Within DFT (r2SCAN), a pair of Al atoms, each substituting for Cu, in Cu (copper) in No. 225 (108-site supercell) is found to have an Al–Al separation in the most stable configuration found of 3.58 Å.
gaseous [(AlF3)2]⁻ (doublet, rearranged, anion of: aluminium trifluoride dimer) was studied in ωB97X-D3(BJ), where its R_Al–Al equals 3.513 Å and its minimum Al-F distance equals 1.672 Å.